First-principles data

1. Ca4GdBi3 (P-6c2): r2SCAN magnetization M 0.00 μB/atom
2. 2H-MoTe2 (P6_3/mmc): AMSET (on HSE06's bands) electron drift mobility in the photodiode 714.0 cm²/Vs, hole mobility in the photodiode 289.8 cm²/Vs